| Crystal | Space group | Method | Remark | Enthalpy of formation [eV per atom] |
|---|---|---|---|---|
| monoclinic Hf2VS4Te2 | C2/m | r2SCAN+D3(BJ) | - | -1.28 |
| tetragonal LaAuAl3Ga3 | P4mm | DFT-LDA | doubtful: it includes the strain energy of another functional's geometry | -0.46 |
| monoclinic Pb3SnS4 | P21/m | PET-MAD-S 1.6 (machine-learned potential) | - | -0.64 |
| tetragonal CaAg4Zn2 | I4/mmm | BLYP | doubtful: it includes the strain energy of another functional's geometry | -0.19 |
| monoclinic In6Al2N4As3P | Cm | DFT (PBEsol) | - | -0.08 |
| CsLiPbSe2 | C2/m | r2SCAN+rVV10 | - | -1.09 |
| KScSeTe | R3m | MS2 | doubtful: it includes the strain energy of another functional's geometry | -1.54 |
| tetragonal Cs2PdHgCl6 | I4/mmm | HSE06 hybrid DFT | - | -1.33 |